Computed values

Calculations on an N vacancy near the interface of a Si3N4 layer on the polar faces of Al0.25Ga0.75N (interface 2, Al0.25Ga0.75N (000-1) (N face)/amorphous Si3N4, d = 3.7 Å into the Si3N4, site bonded to 3 Si atoms, Fermi level at the VBM of Al0.25Ga0.75N, against N2 molecules) with r2SCAN (remark: one site in one model; includes a wider rearrangement of the stack; the carrier is trapped on other atoms nearby; not converged with the cell's size; not checked against measurements) yield a formation energy (charge 0) of 1.79 eV. Calculations on C adsorbed on the Ni/Si-terminated NiSi(111) surface with 13.0 preadsorbed Si atoms per nm² (surface cell area 1.16 nm²) with RPBE//rev-vdW-DF2 (remark: the same calculation in rev-vdW-DF2 missed its lab check on clean surfaces; the surface itself rearranges) yield a formation energy (against CH4(g) and H2(g)) of 2.88 eV and a change in adsorption energy from the clean surface (positive if weaker) of 0.62 eV. Calculations on substitutional N at the O site in a-InGaZnO with In:Ga:Zn = 1:3:2 (O site, d(O–Ga) = 1.86, 1.89 Å and d(O–In) = 2.19 Å in the pristine structure, E_F = E_CBM, chemical potentials from ½N2 and ½O2) with HSE06 (relaxed in HSE06) (remark: a learned potential made the glass; not checked against measurements, and a related check on crystals missed; one site in one model; includes a lasting rearrangement of the glass) yield a formation energy (charge +1) of 5.92 eV. Calculations on SiH2Cl adsorbed on Si-terminated C54-TiSi2(111) precovered with 10.3 Cl per nm² (1.36 nm² cell) with rev-vdW-DF2 (remark: this method missed its lab check on clean surfaces; the surface itself rearranges; an adsorbed state may be short-lived; the layer has a lower arrangement that the search missed; may include a further rebuilding of the surface) yield a formation energy (against SiH4(g), HCl(g) and H2(g)) of -1.08 eV and a change in adsorption energy from the clean surface (positive if weaker) of 0.26 eV. With RPBE//rev-vdW-DF2, we obtain for MoHCp adsorbed on Si-terminated Mo3Si(110) (remark: the same calculation in rev-vdW-DF2 missed its lab check) a formation energy (against Mo(s), CH4(g) and H2(g)) of 5.38 eV. Calculations on Mo(111) with adsorbed Al(CH3)F with optB88-vdW//rev-vdW-DF2 (remark: the same calculation in rev-vdW-DF2 missed its lab check; some starts fell apart, so it may be short-lived) yield a formation energy (against Al(s), CH4(g), HF(g) and H2(g)) of -3.12 eV. Calculations on Rh(C2H4)Cp adsorbed on Rh(211) with r2SCAN+rVV10//rev-vdW-DF2 (remark: the same calculation in rev-vdW-DF2 missed its lab check; the slab's lower magnetic state isn't used) yield a formation energy (against Rh(s), CH4(g) and H2(g)) of 5.78 eV. Calculations on the +2 charge state of the peroxide created when holes self-trap in amorphous 4:2:3 In-Ga-Zn oxide (on atoms within a few Å of an O site at the VBM, initially bonded to Zn (1.90 Å), In (2.04 Å) and In (2.17 Å), E_F at the CBM, relative to the pristine film) with DD-PBE0 (remark: a learned potential made the glass; not checked against measurements, and a related check on crystals missed; one site in one model) yield a formation energy (charge +2) of 2.96 eV.